First-principles data

As8Se3 (space group R-3m)
functional: r2SCAN+D4
formation energy: -0.04 eV/atom

Li7TaO6 (space group R3)
functional: r2SCANh
formation energy: -2.39 eV/atom

NpRu2Si2 (space group I4/mmm)
functional: r2SCAN
formation energy: -0.86 eV/atom

PbZn2SnN4 (space group Pmn21)
functional: HSE06
formation energy: 0.27 eV/atom

PrAuCd (space group P-62m)
functional: r2SCAN
formation energy: -0.71 eV/atom

Tm5Ni2Pd (space group I4/mcm)
functional: r2SCAN
formation energy: -0.50 eV/atom

2H-YCuO2 (space group P63/mmc)
functional: r2SCAN+U+rVV10
formation energy: -2.66 eV/atom

nickeline (NiAs) (space group P63/mmc)
functional: r2SCAN
formation energy: -0.30 eV/atom
observed: formation enthalpy = -72 kJ/mol (hexagonal, 298 K)

Sb2TeS2 (space group C2/m)
functional: r2SCAN+rVV10
formation energy: -0.22 eV/atom

Sr3CrS5 (space group P63/mcm)
functional: r2SCAN
formation energy: -1.83 eV/atom

AlCrW2O8 (space group Cm)
functional: r2SCAN+U
formation energy: -2.46 eV/atom

LiTl4F5 (space group I4/m)
functional: r2SCAN
formation energy: -2.13 eV/atom